Calculated properties

Within r2SCAN with HSE06 band edges, a sodium monovacancy in monoclinic sodium metathioantimonite (in the growth that favours it most) is found to have an energy of defect formation with the Fermi level at the gap centre of -0.09 eV.

Terbium replacing scandium in orthorhombic scandium(III) molybdate (in the growth that favours it most) was studied in r2SCAN with HSE06 band edges (remark: further charges may be stable), where its energy of defect formation with the Fermi level at the gap centre equals 0.20 eV.

The hydrogen interstitial in beta-triboron silicide (in the growth that favours it most) was studied in r2SCAN with HSE06 band edges (remark: further charges may be stable), where its energy of defect formation with the Fermi level at the gap centre equals 1.41 eV.

An yttrium monovacancy in YNiSb (space group F-43m) (in the growth that favours it most) was studied in r2SCAN with HSE06 band edges, where its energy of defect formation with the Fermi level at the gap centre equals 2.02 eV.

Sodium on the rhodium site in NaRhZrO4 (space group Imma) (in the growth that favours it most) was studied in r2SCAN with HSE06 band edges (remark: further charges may be stable), where its energy of defect formation with the Fermi level at the gap centre equals -0.78 eV.

Within r2SCAN+rVV10 with HSE06 band edges, F on Cl's site in AgAuCl4 (space group C2/c) (site 8f at 0.12 0.02 0.41, in equilibrium with the phases into which the crystal would decompose) is found to have an energy of defect formation with the Fermi level at the gap centre of 0.15 eV.

Cu vacancy in AgCuGa2O4 (space group P-6m2) (in the growth that favours it most) was studied in r2SCAN with HSE06 band edges, where its energy of defect formation with the Fermi level at the gap centre equals 0.72 eV.

Within r2SCAN with HSE06 band edges, a tellurium interstitial in Cu10Te4S13 (space group Cm) (in the growth that favours it most) (remark: further charges may be stable) is found to have an energy of defect formation with the Fermi level at the gap centre of 1.56 eV.